Simulation summary

Crystal & Space group & System & Functional & Remark & Result \\
\hline
PtGe2Se3 & Immm & - & r2SCAN & - & calculated bandgap 0.00 eV \\
ScAl3C3 & P63/mmc & +1.5% biaxial strain in the (0001) plane & PBEsol & - & strain-induced change in total energy 6.493 meV per atom; average in-plane normal stress (+ tensile, − compressive) 6.401 GPa \\
orthorhombic TaZr3C2Ge2 & Cmm2 & - & PBE & - & heat of formation -0.09 eV atom⁻¹ \\
rhombohedral Zr3Ti4N7 & R3m & - & MACE-MPA-0 (machine-learned potential) & - & bulk modulus K 256 GPa \\
monoclinic BaCaHf2O6 & Pm & - & PBE & doubtful: it includes the strain energy of another functional's geometry & heat of formation -3.22 eV atom⁻¹ \\
Sr2ZrNbO6 & P4/mmm & at 12 GPa & PBEsol & - & average volume per atom 12.8 Å³/atom \\
cubic PtNiSi & F-43m & - & r2SCAN & - & electronic density of states near the Fermi level (within about 0.2 eV) 0.565 states/eV per atom; Fermi-surface average of v_F 7.212 10⁵ m/s \\
monoclinic Al4AsPSb2 & Pm & - & PBE & without LO-TO splitting & highest Γ-point phonon frequency 394 1/cm \\